Calculated properties

NbCu3S4 (I-42m, #121); AK13; theoretical minimum direct band gap: 0.530 eV
AlLi2 (Cmcm, #63); PBEsol; cell volume per atom: 16.4 Å³ per atom
SnFeAg2S4 (Fmm2, #42), (001) in-plane biaxial strain of +1%; PBEsol; magnetic moment per atom: 0.00 μB per atom
NbBaP2O8 (P-3m1, #164); PBEsol (remark: doubtful: a missing or small moment may come from starting with too little spin, or none); D(E) averaged from about 0.4 eV below to about 0.4 eV above EF: 0.361 states/eV per atom
CrMnPt4Al2 (P4/mmm); r2SCAN (remark: not the ground state; without LO-TO splitting); ω_max(Γ): 311 cm^-1
Mn5PbS6 (P3m1, #156); PBEsol; crystal density: 4.222 g/cc; ⟨dNN⟩: 2.386 Å; a-axis lattice constant: 3.878 Å; unit cell dimension c: 20.36 Å; mean bond length between the Mn site and its 4 nearest neighbours: 2.365 Å
InAg2Rh3 (P4/mmm, #123); PBEsol; K0: 177 GPa
HfTiSe3Te (Cm); r2SCAN-L; D(E) averaged from about 0.2 eV below to about 0.2 eV above EF: 0.223 states/eV per atom
Fe2YSrO5 (P4/mmm, #123); r2SCAN; cell volume per atom: 12.2 Å³ per atom
AgTl3H4 (Imm2, #44); r2SCAN; cell volume per atom: 17.8 Å³ per atom
SnZrSr2O6 (C2/m, #12), using the Sr2ZrTiO6 cell parameters; SevenNet-0 (machine-learned potential); K0: 182 GPa
In4GaP4Bi (R3m, #160), using the In4GaAs4Bi cell parameters; HSE06; theoretical band gap: 0.00 eV
PdRuSi (P4/nmm, #129), using the CoPdSi cell parameters; r2SCAN; reflectivity at 589 nm: 53.61 %; index of refraction n for 589 nm light: 2.334; k at 589 nm: 3.002; index of refraction n for 193 nm light: 1.686; k at 193 nm: 1.929
C24H20Si (P-421c, #114), (110) in-plane biaxial strain of +0.5%; r2SCAN+D3(BJ)-ATM; CBM effective mass: 1.86 m_e
TiMg6Se8 (Fm-3m, #225); HSE06; theoretical minimum direct band gap: 1.992 eV; median optical excitation energy: 6.278 eV
V3Pb (Cmcm); r2SCAN; D(E) averaged from about 0.2 eV below to about 0.2 eV above EF: 0.755 states/eV per atom; G_VRH: 57.91 GPa; E_VRH: 151.1 GPa; Poisson's ratio νH in the Hill approximation: 0.304; vL (polycrystal): 4.687 km s⁻¹; speed of sound (shear waves, polycrystal): 2.487 km s⁻¹
TaBaO2 (C2/m, #12); PBEsol (remark: doubtful: it relaxed to a cell whose proportions differ from the given one's by over 8%); cell volume per atom: 14.1 Å³ per atom
NpBi (Fm-3m); r2SCAN; formation enthalpy: -0.52 eV atom⁻¹
Ti2N2Se (P-3m1, #164); HSE06; D(E) averaged from about 0.2 eV below to about 0.2 eV above EF: 0.053 states/eV per atom; G_VRH: 85.15 GPa; E_VRH: 219.4 GPa; c11: 284.3 GPa; c12: 137.7 GPa; c13: 106.9 GPa
Fe5Mn2Ti (I4/mmm, #139), under an applied pressure of 5 GPa; LDA; D(E) averaged from about 0.2 eV below to about 0.2 eV above EF: 1.253 states/eV per atom; spin polarisation of the electronic states near the Fermi level: -21.31 %; highest spin moment of any atom: 0.728 μB
ScFe2Ga4 (I4/mmm), at 4 GPa; MACE-MPA-0 (machine-learned potential); cell volume per atom: 14.2 Å³ per atom
t-Se, +1.5% uniaxial strain parallel to [11-20]; r2SCAN+D3(BJ); E(ε) − E(0): 0.140 meV/atom; σ_uniaxial (tensile > 0): 0.137 GPa
Zr6CN4O (C2), -3% biaxial strain in the (001) plane; PET-OMat-S (machine-learned potential); cell volume per atom: 11.9 Å³ per atom
hcp Al, -0.8% uniaxial strain parallel to [0001]; HSE12s; theoretical band gap: 0.00 eV [lab value: unstrained Al (Fm-3m): band gap = 0 eV (a metal, no gap)]